Calculated properties

Q: What does DFT (r2SCAN) give for interstitial W in GaAl3P4 in P-43m (an ordered alloy)?
A: The net atomic charge of W from Bader analysis, defect charge state +3 is 0.73 e, the net atomic charge of W from Bader analysis, defect charge state +2 is 0.49 e, the net atomic charge of W from Bader analysis, defect charge state +1 is 0.19 e and the net atomic charge of W from Bader analysis, defect charge state 0 is -0.10 e.